Simulation summary

PBEsol on r²SCAN+rVV10 geometries predicts that Ruddlesden-Popper Sr4Ti3O10 with 1 Zr for Ti in 2 formula units (stress-free, space group C2/m, the ideal Ruddlesden-Popper cell's axes a ≤ b) (remark: not checked against measurements) has a site-averaged aa component of the Zr Born effective charge tensor of 6.50 e, a ⟨Z*bb⟩ of Zr of 6.50 e, a mean Z*cc(Zr) of 5.96 e, a site-averaged aa component of the O Born effective charge tensor of -3.04 e, a ⟨Z*bb⟩ of O of -3.04 e and a mean Z*cc(O) of -2.89 e.